| compound | symmetry | theory | remark | enthalpy of formation [eV per atom] | observed |
|---|---|---|---|---|---|
| LuPd2Si2 | I4/mmm, no. 139 | OFR2 | doubtful: it includes the strain energy of another functional's geometry | -0.88 | - |
| YScIn2N4 | P4/mmm, no. 123 | r2SCAN | - | -0.93 | - |
| Ag3Al2GaO6 | C2/m, no. 12 | MACE-MPA-0 (machine-learned potential) | - | -1.85 | - |
| GeNi3Si2 | P4mm, no. 99 | r2SCAN | - | -0.16 | - |
| Ga4SiGeS2 | I-4, no. 82 | vdW-DF2 | - | -0.39 | - |
| Mg2CdZnSe3S | Cm, no. 8 | r2SCAN | - | -1.17 | - |
| LaTaN2O | Ima2, no. 46 | WC | doubtful: it includes the strain energy of another functional's geometry | -2.28 | - |
| InBNP | Pmc21, no. 26 | PBEsol | - | -0.16 | - |
| hafnium diselenide | Pbca, no. 61 | MS-PBEl | - | -1.15 | - |
| Al4Pb | I4/m, no. 87 | r2SCAN | - | 0.28 | - |
| GaS | P63/mmc | RPA@r²SCAN | - | -0.45 | GaS (hexagonal, P63/mmc): formation enthalpy -209.2 kJ/mol (298 K) |
| Mg2Bi2AsP | C2, no. 5 | SCAN+rVV10 | - | -0.18 | - |